We ran r²SCAN+rVV10 on a surface Ni atom (bonded to 4 Si, and to C of the adsorbate; 0.2 Å above the adsorbate-free surface's top heavy atom) beside reacted Cr(CO)6 (split into C5CrO5 (on Ni and Si) and CO (on Ni)) on pristine (010) facet of Pnma NiSi (smallest lattice constant b) (adsorbed at an areal density of 0.89/nm²) (remark: the thin slab distorts; the surface is metastable, as it has a lower form; other products may be lower) and found that its shortest bond length Ni-Si is 2.27 Å, its longest bond length Ni-Si is 2.38 Å and its bond length Ni-C (to the adsorbate) is 1.79 Å.